DFT results

HISS + transition-state theory with a kT/h prefactor predicts that a vacant O site near the boundary between a nitrided SiO2 film and the polar faces of the 4H polytype of SiC (0.6 Å into the amorphous SiO2 from interface 2, the C face, (000-1), of 4H-SiC against nitrided SiO2, total charge +1, reaction: among the atoms of Si-H-C, a step that breaks C-H and forms C-Si and O-H) (remark: one path at one site in one model; a more direct path may be much lower; the products have a lower arrangement; not checked against measurements) has a log10 of the zero-point-corrected reverse rate per second (at 125 °C) of -11.6 and a log10 of the zero-point-corrected reverse rate per second (at 400 °C) of -1.3.